DFT results

formula  space group  case  method  remark  result
tetragonal Bi2Ba4Te  I-42d, tetragonal  temperature: 600, bands: hse06, carriers: electrons, doping: 19  strained cells' stresses (r2SCAN+rVV10)  -  AMSET input longitudinal modulus 53 GPa
cubic GaCoV6  Pm-3, cubic  -  isotropic Eliashberg theory in PBEsol  -  isotropic Eliashberg Tc 16.6 K
orthorhombic Ga4PtW  F222, orthorhombic  -  Meep, on r2SCAN with the gap of HSE06  -  wire-grid polarizer extinction ratio at 365 nm 50.6 dB; transmittance of the wire-grid polariser at a wavelength of 365 nm 59 %
monoclinic Ta2Hf2O9  C2/c, monoclinic  temperature: 300, grain: 20  HSE06  -  phonon thermal conductivity in the direction of highest conductivity at room temperature from HSE06 Boltzmann transport calculations 9.20 W/(m K); isotopically pure mean κL at room temperature (HSE06, BTE) 7.45 W/(m K); proportion of heat-carrying phonon scattering due to 4-phonon interactions at room temperature (Peierls-Boltzmann equation, HSE06 hybrid functional) 5.0 %; mean free path above which phonons carry half of the heat at room temperature (Boltzmann transport, HSE06) 49.5 nm; κ_lat (a axis, 300 K, HSE06 BTE) 5.81 W/(m K); κL along b at room temperature (BTE, HSE06) 7.35 W/(m K)
monoclinic Rh2Al4O9  C2/m, monoclinic  -  r²SCAN  -  κL along a at room temperature (BTE, r2SCAN) 28.03 W/(m K); b-axis lattice thermal conductivity at room temperature from the Boltzmann transport equation with r2SCAN 40.63 W/(m K); phonon thermal conductivity along the c axis at room temperature from r2SCAN Boltzmann transport calculations 18.98 W/(m K); Λ50 at room temperature (phonon BTE, r2SCAN) 64.6 nm; isotope-pure κph at room temperature, averaged over directions (BTE, r2SCAN) 28.76 W/(m K); relative weight of four-phonon processes in the scattering of heat-conducting phonons at room temperature (r2SCAN Boltzmann transport) 2.3 %
tetragonal VMnTb2O8  I-4m2, tetragonal  -  r²SCAN  4f moments left out; the magnetic order is undecided  largest atom-resolved magnetic moment 1.45 μ_B; saturation magnetisation μ_0M_s 0.15 T; energetic preference for ferromagnetism over the lowest-lying alternative ordering -2 meV per magnetic atom
Lu2O2(O2)  C2/m  -  r²SCAN  -  maximum directional lattice thermal conductivity at room temperature from the Boltzmann transport equation with r2SCAN 22.57 W/(m K)
K3O  P63/mcm  spin-orbit: if heavy  r²SCAN  -  r2SCAN square-wire resistivity ρ (w = 8 nm, T = 300 K, any SOC correction included) 59.4 μΩ-cm
tetragonal Tc2MgB2  P4/mbm, tetragonal  -  r²SCAN  -  ΔHf -0.38 eV atom⁻¹
tetragonal SnCdTl2Te4  I-42m, tetragonal  -  r²SCAN  -  shear modulus of elasticity 12 GPa; Young's modulus 31 GPa
rhombohedral NaKCl2(10-14) surface  R-3m, rhombohedral  -  r2SCAN+rVV10  -  E_vac − E_VBM 6.65 eV
tetragonal Ge2SiO6  P4_2/mnm, tetragonal  temperature: 300  r²SCAN  -  phonon thermal conductivity along the c axis at room temperature from r2SCAN Boltzmann transport calculations 42.36 W/(m K)